First-principles data

With r²SCAN, we obtain for YCo9Si4 [#140] a plasma frequency of 2.43 eV, a root mean square (RMS) electron velocity on the Fermi surface of 3.05 ×10⁵ m/s, a resistivity–mean free path product (ρλ) of 28.3 ×10⁻¹⁶ Ω m², a minimum plasma energy ħω_p of 2.28 eV, an ωp,max of 2.71 eV and a ρ × λ (best axis) of 23.3 ×10⁻¹⁶ Ω m².
With r²SCAN, we obtain for CaAu6Ge2 [#123] a plasma frequency of 5.63 eV, a root mean square (RMS) electron velocity on the Fermi surface of 8.74 ×10⁵ m/s, a resistivity–mean free path product (ρλ) of 14.2 ×10⁻¹⁶ Ω m², a minimum plasma energy ħω_p of 5.11 eV, an ωp,max of 5.88 eV and a ρ × λ (best axis) of 13.3 ×10⁻¹⁶ Ω m².